Computed values

periclase (magnesia), Co incorporated on the Mg sublattice (CoMg), μ_tot(q = 0) = 3 μB, μ_tot(q = -1) = 2 μB by r²SCAN (remark: such values missed their lab check) → structural relaxation energy of the q = 0 state from the atomic positions of the q = -1 state 1.17 eV, electron–phonon coupling strength (Huang–Rhys factor) in charge state 0, from the geometry of charge state -1 15, effective phonon energy at charge 0, 0/-1 configuration coordinate 72 meV, structural relaxation energy of the q = -1 state from the atomic positions of the q = 0 state 1.16 eV, electron–phonon coupling strength (Huang–Rhys factor) in charge state -1, from the geometry of charge state 0 15, effective phonon energy at charge -1, 0/-1 configuration coordinate 71 meV
wurtzite gallium(III) nitride (space group #186), Sn–S defect pair (SnGa–SN), N↑ − N↓ equivalent to 0 μB at q = +2 and 1 μB at q = +1, higher-lying local minimum at q = +2 by r²SCAN (remark: the pair isn't bound at some charges; such values missed their lab check) → structural relaxation energy of the q = +2 state from the atomic positions of the q = +1 state 0.78 eV, electron–phonon coupling strength (Huang–Rhys factor) in charge state +2, from the geometry of charge state +1 28, effective phonon energy at charge +2, +2/+1 configuration coordinate 24 meV, effective phonon energy at charge +1, +2/+1 configuration coordinate 21 meV, full width at half maximum of the emission band at 0 K for hole capture at charge +1 0.41 eV